| Crystal | Symmetry | Functional | Result |
|---|---|---|---|
| orthorhombic PrGaO3 | - | DFT (r2SCAN) | elastic constant C44 107 GPa; elastic constant C55 78.0 GPa; elastic constant C66 111 GPa |
| Na4SiS4 | P-421c | DFT (r2SCAN) | S-site V_zz 11.4 ×10²¹ V/m²; S-site field-gradient asymmetry parameter 0.20; magnitude of C_Q(S) 19.1 MHz; highest zero-field quadrupole resonance frequency of the S nuclei 9.62 MHz |
| Mn4SnS8 | R-3m, rhombohedral | r2SCAN+SOC | net spin magnetization 0.61 T |
| NbNi2TeSe | Pnma, orthorhombic | r2SCAN+rVV10 | Re ε_r at 633 nm wavelength 5.5; ε_2 at 633 nm 17 |
| Rb2ZrBr4F2 | C2/m, monoclinic | r2SCAN+rVV10 | energy above the convex hull 45 meV atom⁻¹; E_coh per atom 4.17 eV/atom; ρ 3.89 g/cc |
| InTi3N2 | P63/mmc, hexagonal | DFT (r2SCAN) | 2p orbital population per N atom (occupied states) 4.2; centre of gravity of the occupied N 2p states with respect to the Fermi energy -5.68 eV |
| Nb2MoRh | P4/mmm, tetragonal | DFT (r2SCAN) | CIELAB lightness L* 85; a* (CIELAB colour) 0.00; CIE 1976 b* coordinate 6; CIELAB chroma C* 6 |
| Mg5Sn2 | Cmcm | DFT (r2SCAN) | volume-normalized absorption cross section of a small nanosphere in water (400–700 nm) 9.6 μm²/μm³; volume-normalized absorption cross section of a small nanosphere in water (700–1350 nm) 4.3 μm²/μm³ |
| Cu2BeSiS4 | I-42m, tetragonal | DFT (r2SCAN) | ⟨V_Bader⟩(Cu) 13.2 Å^3; ⟨V_Bader⟩(Be) 2.1 Å^3; ⟨V_Bader⟩(Si) 6.2 Å^3; ⟨V_Bader⟩(S) 24.5 Å^3 |
| HfZrC | C2/m, monoclinic | DFT (r2SCAN) | orbital-resolved DOS at E_F for Hf 5d (eV⁻¹ per Hf atom) 0.72; orbital-resolved DOS at E_F for Zr 4d (eV⁻¹ per Zr atom) 0.79; orbital-resolved DOS at E_F for C 2p (eV⁻¹ per C atom) 0.076 |
| CaLa3In12 | P4/mmm, tetragonal | DFT (r2SCAN) | width of the hyperbolic region 0.00 eV; ⟨ε_2^inter⟩ (800–2500 nm) 47 |
| Ag2CdSiTeSe3 | Cm, monoclinic | r2SCAN+rVV10 shifted to the HSE06 gap | b-axis refractive index at 589 nm 2.87; index of refraction at 589 nm along a principal axis tilted 7° from a 2.99; refractive index at 589 nm approximately along c* 3.11 |